{"formula": "potassium strontium vanadate (KSrVO4)", "sg": "Pnma, No. 62", "case": "biaxial ε∥ = -3%, (100) plane", "xc": "PBE", "hole eff. mass (directional harmonic avg.) [mₑ]": 2.060, "elastic strain energy [meV atom⁻¹]": 11.25, "average of the two in-plane principal stresses (tension taken as positive) [GPa]": -3.605}
{"formula": "MnTa2V", "sg": "P2/m, No. 10", "xc": "MACE-MPA-0 (machine-learned potential)", "incompressibility [GPa]": 220}